Computed values

Ti2WB2, (100) film, about 9 Å thick (on the ordered crystal's own axes); SG4; DOS near EF (about ±0.2 eV) 0.622 states/eV per atom
Ti5Nb [Amm2], (110) surface, 7.8 Å film; r2SCAN+SOC; DOS near EF (about ±0.2 eV) 1.226 states/eV per atom
Al3 Cu1 Nb2 [P63/mmc, No. 194], (10-10) face, 8.8 Å film; HSE06; DOS near EF (about ±0.2 eV) 0.441 states/eV per atom
O4 Sr2 Tc1 [I4/mmm, No. 139], (001) face, 19.2 Å film; PBEsol; DOS near EF (about ±0.2 eV) 0.327 states/eV per atom
Au1 Pd1 Sb2 Sn6 [C2, No. 5], (100) face, 11.6 Å film; PBEsol; DOS near EF (about ±0.2 eV) 0.420 states/eV per atom
Mg1 Pd2 Sr1 [R-3m, No. 166], (11-20) face, 6.8 Å film; LDA; DOS near EF (about ±0.2 eV) 0.521 states/eV per atom
Al1 Ta1 Ti1 W1, (110) film, about 12 Å thick; SOGGA; DOS near EF (about ±0.2 eV) 0.780 states/eV per atom
Cr1 V4 W3 [P4/mmm, No. 123], (110) face, 8.5 Å film; HSE06; DOS near EF (about ±0.2 eV) 0.753 states/eV per atom